Calculated properties

Q: What does GGA-PBEsol give for a free-standing 2D crystal of MgSnSi2O6 (remark: doubtful)?
A: The CBM depth below vacuum is 0.9 eV.

Q: What does r²SCAN give for a (100) slab of indium gallium aluminum nitride (InGa3Al2N6) (space group C2) (14.4 Å film)?
A: The CBM depth below vacuum is 4.0 eV.

Q: What does mBEEF give for a (100) slab of magnesium sesquicarbide (Mg2C3) (space group C2/m) (4.7 Å film)?
A: The CBM depth below vacuum is 2.7 eV.

Q: What does r²SCAN+rVV10 give for a free-standing 2D crystal of vanadium cadmium chloride (V2CdCl6) (space group C2/m) (1 layer) (remark: not the ground state)?
A: The CBM depth below vacuum is 3.1 eV.

Task: estimate the r²SCAN result for a neutral As-site vacancy in a sheet of SiAsS (36-atom cell).
Answer: CBM depth below vacuum 4.8 eV

Q: What does HSE06+D3 give for a free-standing 2D crystal of BiSb5SeTe8 (space group Cm) (1 layer) (remark: doubtful)?
A: The CBM depth below vacuum is 4.2 eV.

Task: estimate the r²SCAN result for the (0001) surface of BiF3 (space group P-3c1) (7.2 Å film).
Answer: CBM depth below vacuum 3.4 eV

Task: estimate the r²SCAN+SOC result for BaAuSbSe3(010) surface (space group P21/m) (6.1 Å film).
Answer: CBM depth below vacuum 3.7 eV

Task: estimate the GGA-PBEsol result for a (001) slab of molybdenum tin oxide (MoSn2O6) (space group P42/mnm) (9.7 Å film).
Answer: CBM depth below vacuum 4.3 eV

Task: estimate the r²SCAN result for a (11-20) slab of indium bismuth telluride (InBiTe2) (space group R-3m) (9.0 Å film).
Answer: CBM depth below vacuum 3.9 eV

Task: estimate the GGA-PBEsol result for a (100) slab of sodium indium bromide (Na4InBr5) (space group I4/m) (14.4 Å film).
Answer: CBM depth below vacuum 2.0 eV

Q: What does SOGGA give for Sr2ZnPAs(100) surface (space group P21/m) (14.1 Å film)?
A: The CBM depth below vacuum is 2.6 eV.

Q: What does LAK give for the (010) surface of Al2BAs3 (space group Imm2) (11.4 Å film)?
A: The CBM depth below vacuum is 3.9 eV.

Task: estimate the GGA-PBEsol result for a (110) slab of rubidium uranium gold telluride (RbUAuTe3) (space group Cmcm) (4.2 Å film).
Answer: CBM depth below vacuum 3.6 eV

Q: What does sX-LDA give for a free-standing 2D crystal of Mg2Al2S3Te2 (space group P-3m1) (1 layer)?
A: The CBM depth below vacuum is 3.0 eV.

Task: estimate the HISS result for a (11-20) slab of palladium zinc fluoride (PdZnF6) (space group R-3) (12.5 Å film).
Answer: CBM depth below vacuum 7.6 eV